Calculated properties

Q: What does PET-OMat-S (machine-learned potential) give for PbZnS2 (space group R3m)?
A: The softest optical mode frequency at q = 0 (negative if unstable) is 32.75 cm⁻¹.

Q: What does DFT-PBEsol give for LiPtInGa (space group F-43m)?
A: The softest optical mode frequency at q = 0 (negative if unstable) is 117.6 cm⁻¹.

Task: estimate the MACE-MPA-0 (machine-learned potential) result for ZrNbN2 (space group P4/mmm) (+3.6% biaxial strain in (001), no Poisson relaxation).
Answer: softest optical mode frequency at q = 0 (negative if unstable) -37.78 cm⁻¹

Task: estimate the PET-OMat-S (machine-learned potential) result for ReMoO6 (space group P2/m).
Answer: softest optical mode frequency at q = 0 (negative if unstable) -179.4 cm⁻¹